crystal & symmetry & system & functional & remark & defect formation energy [eV] \\
\hline
La2Cd2PSbO2 & P4mm & neutral La vacancy (site 1 of 2), 32-atom cell, from the pure elements & N12 & doubtful & 6.15 \\
CdMgS₃Zn & Cm, no. 8 & Va(S)⁰ defect (next to 2 Cd, 1 Mg and 1 Zn), supercell size: 36 atoms, reference: pure elements & HSE06 & doubtful: it includes the strain energy of another functional's geometry & 3.16 \\
O₅Sc₂Sr₂ & C2/m, no. 12 & Oᵢ⁰ defect, supercell size: 36 atoms, reference: pure elements & r2SCAN+D3(BJ)-ATM & - & -0.27 \\
Mg₂O₄Si & I4̄2d, no. 122 & Va(O)⁰ defect, supercell size: 56 atoms, reference: pure elements & vdW-DF2 & doubtful: it includes the strain energy of another functional's geometry & 6.36 \\
Au₃CuPd₂ & C2/m, no. 12 & Au(Cu)⁰ defect, supercell size: 36 atoms, reference: pure elements & HSE06 & doubtful: it includes the strain energy of another functional's geometry & 0.31 \\
W2S3Se & Imm2 & neutral S vacancy (site 1 of 3), 24-atom cell, from the pure elements & HSE06+D3(BJ) & doubtful: it includes the strain energy of another functional's geometry & 4.21 \\
AlAuCa & P31m, no. 157 & Au(Ca)⁰ defect, supercell size: 27 atoms, reference: pure elements & PET-OMat-S (machine-learned potential) & - & 1.25 \\
NiPt₃Si₄Zr₂ & P4̄m2, no. 115 & Va(Pt)⁰ defect (5-fold site), supercell size: 40 atoms, reference: pure elements & LDA & doubtful: it includes the strain energy of another functional's geometry & 3.61 \\
Pt4PdCu4 & I4/mmm & neutral H interstitial, 27-atom cell, from the pure elements & SCAN+rVV10 & doubtful: it includes the strain energy of another functional's geometry & 0.21 \\
TaCu2Zn3 & P4/mmm & neutral Cu-on-Ta antisite, 24-atom cell, from the pure elements & LDA & doubtful: it includes the strain energy of another functional's geometry & 1.13 \\
GaGePt₆ & I4̄2m, no. 121 & Ga(Ge)⁰ defect, supercell size: 32 atoms, reference: pure elements & PBEsol & - & -0.48 \\
Ca₅SbSn₂ & I4/mcm, no. 140 & Sn(Ca)⁰ defect (9-fold site), supercell size: 32 atoms, reference: pure elements & PBEsol & - & 1.08 \\
Ca₂Ga₂SrZn₂ & R3̄m, no. 166 & Gaᵢ⁰ defect, supercell size: 28 atoms, reference: pure elements & vdW-DF3-opt2 & doubtful: it includes the strain energy of another functional's geometry & -0.39 \\
In₄SbSe₃ & I4/mmm, no. 139 & Va(In)⁰ defect (next to 2 Sb and 4 Se), supercell size: 32 atoms, reference: pure elements & PBEsol & - & 0.68 \\
CrN₄NbTi₂ & R3m, no. 160 & Va(N)⁰ defect (next to 6 Ti), supercell size: 32 atoms, reference: pure elements & r2SCAN & - & 2.92 \\
Au₅Ba₄Ge₃ & Cm, no. 8 & Va(Ba)⁰ defect (next to 6 Au, 1 Ba and 6 Ge), supercell size: 36 atoms, reference: pure elements & PET-OMat-S (machine-learned potential) & - & 2.37 \\
Al₃AuHf₃NiPd & P3, no. 143 & Pd(Hf)⁰ defect, supercell size: 27 atoms, reference: pure elements & PBEsol & - & 0.79 \\
BaIrRhSn₂ & P4/nmm, no. 129 & Ir(Rh)⁰ defect, supercell size: 30 atoms, reference: pure elements & optB88-vdW & doubtful: it includes the strain energy of another functional's geometry & 0.47 \\
Ge₅Si & P2/m, no. 10 & Va(Ge)⁰ defect (site 1 of 5), 72-site supercell, μ_Si at the Si-rich limit & MACE-MPA-0 (machine-learned potential) & - & 2.12 \\
HfTiAl2 & P4/mmm & neutral H interstitial, 32-atom cell, from the pure elements & PBEsol & - & -0.18 \\
BaIO₆Rh & P312, no. 149 & Heᵢ⁰ defect, supercell size: 27 atoms, reference: pure elements & PBEsol & - & 0.27 \\
double perovskite Ba₂CdO₆W & - & Va(O)⁰ defect, supercell size: 30 atoms, reference: pure elements & PBEsol & - & 4.17 \\
Al₃Hf₂Pd & P6₃/mmc, no. 194 & Va(Hf)⁰ defect, supercell size: 36 atoms, reference: pure elements & r2SCAN & - & 2.59 \\
Ba₂BiLuO₆ & Fm3̄m, no. 225 & Va(O)⁰ defect, supercell size: 30 atoms, reference: pure elements & GAM & doubtful: it includes the strain energy of another functional's geometry & 2.31 \\